Calculated properties

## MnCo5Ni2 (I4/mmm), on the lattice of MnCo5Pt2
GGA-PBEsol results
density of states within about 0.2 eV of the Fermi level: 1.140 states/eV per atom
spin polarisation near the Fermi level: -56.77 %
largest spin moment on one atom: 3.089 μB

## rhombohedral Mg$_2$SnGeO$_6$ (R3, rhombohedral)
TM results
remark: doubtful: the cell isn't fully relaxed
volume: 10.5 Å³ per atom

## orthorhombic RuTiCN (Amm2, orthorhombic)
PET-OMat-S (machine-learned potential) results
lowest optical phonon at the zone centre (negative if imaginary): 83.09 cm⁻¹

## rhombohedral Pb$_3$Cd$_2$S$_5$ (R$\bar{3}$m, rhombohedral)
r²SCAN results
formation energy: -0.70 eV per atom